DFT results

Formula & Symmetry & Case & Functional & Remark & Result \\
\hline
h-BN & P63/mmc & interstitial H, net spin 1 μB at charge 0 and 0 μB at charge -1 & DD-r²SCAN & one charge is never the lowest (negative U); such barriers missed their lab check, and real ones can be far lower & classical electron capture barrier at charge 0 from the configuration coordinate diagram 0.97 eV; E$_{b}$ (Marcus), electron capture, q = 0 1.42 eV \\
cubic In$_{2}$O$_{3}$ & - & bromine replacing oxygen, M$_{tot}$ = 1 μ_B at q = +2, M$_{tot}$ = 0 μ_B at q = +1 & r2SCAN & one charge would lose its carrier to a band; such barriers missed their lab check, and real ones can be far lower & classical electron capture barrier at charge +2 from the configuration coordinate diagram 0.17 eV \\
cubic Y$_{2}$O$_{3}$ & - & germanium replacing yttrium, 6-fold O-coordinated Y site, mean distance 2.28 Å, total magnetic moment 0 μB for q = +1 and 1 μB for q = 0 & HSE06 & one charge is never the lowest (negative U); the carrier changes its orbital on the way; one vibration describes it poorly; from an extrapolated curve; such barriers missed their lab check, and real ones can be far lower & classical electron capture barrier at charge +1 from the configuration coordinate diagram 0.05 eV; E$_{b}$ (Marcus), electron capture, q = +1 0.06 eV \\
ordered Hf$_{0.5}$Zr$_{0.5}$O$_{2}$ & Pc & lanthanum replacing hafnium, M$_{tot}$ = 3 μ_B at q = +2, M$_{tot}$ = 2 μ_B at q = +1 & r2SCAN & the same atoms are lower as another defect; the spin is unsure; one charge would lose its carrier to a band; the host also self-traps holes; from an extrapolated curve; such barriers missed their lab check, and real ones can be far lower & classical activation energy for hole capture at charge +1, from the CC diagram 0.32 eV; Marcus barrier for hole capture in charge state +1 0.33 eV \\